With PBEsol, we obtain for SrRuGe3 (P63/mmc) a volume of 19 Å^3/atom.
With SOGGA11, we obtain for PdPt2Ca3Sr (No. 160) a volume of 27 Å^3/atom.
With r2SCAN, we obtain for ZnAg2Sc (No. 63) a volume of 18 Å^3/atom.
Calculations on RhZr4Ge (No. 97) with PBEsol yield a volume of 19 Å^3/atom.